DFT results

## monoclinic CoAuBi3 (space group P21/m)
DFT (PBEsol) results
softest optical mode frequency at q = 0 (negative if unstable): 32.77 cm-1

## tetragonal KCsLiVTe4 (space group I-4)
DFT (PBEsol) results
remark: doubtful
average high-frequency dielectric constant: 7.786
long-wavelength index of refraction (isotropic average): 2.790

## AuSnSb (space group P3m1)
vdW-DF-cx results
Debye temperature from elastic constants: 148.2 K

## rhombohedral Ca2RuGa3 (space group R-3m)
PET-OMat-S (machine-learned potential) results
E_form: -0.41 eV/atom

## B1 CdO, biaxially strained by +1.6% in the (001) plane
PET-OMAD-S (machine-learned potential) results
softest optical mode frequency at q = 0 (negative if unstable): 218.3 cm-1

## rhombohedral Nb2VMoC4 (space group R3m)
r2SCAN+SOC results
remark: doubtful: it includes the strain energy of another functional's geometry
E_form: -0.44 eV/atom

## tetragonal AuCuIn4 (space group I422)
DFT (PBEsol) results
c-axis resistivity–mean free path product: 8.134 10⁻¹⁶ Ω m²

## rhombohedral TiO2 (space group R3m), constrained to the MoO2 lattice
r2SCAN+D3(BJ) results
nearest-neighbor distance averaged over all atoms: 1.971 Å
Ti-site bond length averaged over the 6 nearest neighbours: 1.971 Å

## TiIrRhSn (space group I-4m2)
DFT (PBEsol) results
electronic DOS in a window of about ±0.4 eV centered on the Fermi energy: 0.542 states/eV per atom
highest Γ-point phonon frequency of the simulation cell: 300.9 cm-1
mixing enthalpy with respect to I4/mmm TiRh2Sn and I4/mmm TiIr2Sn: -7.526 meV per atom

## tetragonal YNi2Ga4 (space group I4/mmm)
r2SCAN meta-GGA results
ρ(300 K): 48.4 micro-ohm cm

## Li2SnGeAs2 (space group P1)
WC results
electronic DOS in a window of about ±0.2 eV centered on the Fermi energy: 0.279 states/eV per atom

## orthorhombic Li3PSe4 (space group Pmn21), P = 3 GPa
GW (G0W0 from HSE06) results
calculated Eg^dir: 3.719 eV

## tetragonal Ta2W2Mo (space group I4mm)
r2SCAN meta-GGA results
length of lattice vector a: 3.205 Å
lattice constant c: 16.10 Å
crystal density: 16.57 g/cm^3
nearest-neighbor distance averaged over all atoms: 2.756 Å
shortest bond length from W to its first coordination sphere: 2.723 Å
distance from tungsten to the furthest atom in its first coordination sphere: 3.275 Å

## Au3TaTe4 (space group P-43m)
DFT-LDA results
hole conductivity effective mass (directional harmonic mean): 0.267 m_e
Voigt–Reuss–Hill shear modulus: 18.54 GPa
VRH Young's modulus: 46.99 GPa
C11: 61.47 GPa
C12: 19.76 GPa

## monoclinic Li2SiSe3 (space group Cc)
HSE06 hybrid DFT results
length of lattice vector a: 6.841 Å
unit cell dimension b: 12.53 Å
lattice constant c: 6.598 Å
crystal density: 3.367 g/cm^3
nearest-neighbor distance averaged over all atoms: 2.337 Å
angle β between the conventional lattice vectors a and c: 103.5 degrees

## tetragonal NiCu4 (space group I4/m)
DFT-LDA results
electronic DOS in a window of about ±0.2 eV centered on the Fermi energy: 0.425 states/eV per atom